Simulation summary

Q: What does r2SCAN+rVV10 give for Rb$_{2}$HgCdSb$_{2}$ (P$\bar{6}$m2, hexagonal)?
A: The theoretical band gap with spin-orbit coupling is 0.23 eV.